1. a-In-Ga-O (cation ratio In:Ga = 1:2), O atom (bonded to 1 In and 2 Ga; 2.32 Å from the defect) at an O vacancy with one H 3.6 Å away (charge -1; as H on metal; the missing O was bonded to 1 In and 2 Ga; the metals nearest to the vacant site are In at 1.5 Å, Ga at 1.7 Å, In at 2.5 Å, Ga at 3.0 Å and Ga at 3.3 Å): LAK on r²SCAN geometries (remark: such values missed their lab check; a learned potential made the glass; metals trap two of the electrons, and in HSE06 such forms are almost never as stable as charge +1) ¹⁷O quadrupolar coupling constant C_Q 3.52 MHz
2. a-In-Zn-O (cation ratio In:Zn = 5:1), O atom (bonded to 3 In; 2.83 Å from the defect) at interstitial H (charge -1; as a hydroxyl; nearest metals Zn at 2.5 Å, Zn at 2.7 Å, In at 2.8 Å, In at 2.8 Å and In at 2.9 Å): HSE06 on r²SCAN geometries (remark: such values missed their lab check; a learned potential made the glass; it may ionize in a larger cell; metals trap two of the electrons, and in HSE06 such forms are almost never as stable as charge +1) ¹⁷O quadrupolar coupling constant C_Q 5.16 MHz